| compound | symmetry | case | method | remark | result |
|---|---|---|---|---|---|
| monoclinic HfO2 | P21/c | Zr_Hf-Lu_Hf, charge +1, spin 1, about C1 symmetry, nucleus: O with 2 Hf at 2.12 to 2.13 Å, 1 Zr at 2.17 Å and 1 O at 2.34 Å, 5.04 Å from the atom with the most spin | DD-PBE0 on HSE06 geometries | - | ¹⁷O isotropic hyperfine coupling constant -25.6 MHz; ¹⁷O anisotropic HFCC A_aniso (A∥ = A_iso + 2A_aniso) -36.3 MHz; ¹⁷O quadrupolar coupling constant C_Q -7.59 MHz; integrated spin magnetization in the atom's Voronoi volume 0.457 electrons |
| monoclinic ZrO2 | P21/c | Ba on Zr's site, charge -1, spin 1/2, about C1 symmetry, nucleus: O with 2 Zr at 2.01 to 2.08 Å, 1 O at 2.05 Å and 1 Ba at 2.46 Å, 2.05 Å from the atom with the most spin | DD-PBE0 on HSE06 geometries | this charge is never the stable one | ¹⁷O isotropic hyperfine coupling constant -60.9 MHz; ¹⁷O anisotropic HFCC A_aniso (A∥ = A_iso + 2A_aniso) -73.7 MHz; ¹⁷O quadrupolar coupling constant C_Q -6.65 MHz; integrated spin magnetization in the atom's Voronoi volume 0.440 electrons |
| α-Al2O3 | R-3c | Zn on Al's site next to interstitial Cu, charge +1, spin 1/2, about C1 symmetry, nucleus: O with 3 Al at 1.84 to 1.96 Å, 1 Cu at 2.09 Å and 1 Zn at 2.11 Å, 2.09 Å from the atom with the most spin | HSE06 hybrid DFT | - | ¹⁷O isotropic hyperfine coupling constant 4.03 MHz; ¹⁷O anisotropic HFCC A_aniso (A∥ = A_iso + 2A_aniso) -0.60 MHz; ¹⁷O quadrupolar coupling constant C_Q 1.53 MHz; asymmetry parameter η 0.70; integrated spin magnetization in the atom's Voronoi volume -0.005 electrons; PAW-sphere p spin population of the atom -0.003 electrons |